Simulation summary

formula & space group & system & theory & total energy per atom referenced to zero strain [meV/atom] & direction-averaged in-plane stress σ$_{ip}$ (positive for tension) [GPa] \\
\hline
AgAl$_5$Se$_8$ (silver aluminum selenide) & F$\bar{4}$3m & -4.5% (001) biaxial strain & MACE-MPA-0+D3(BJ) (machine-learned potential) & 14.64 & -2.667 \\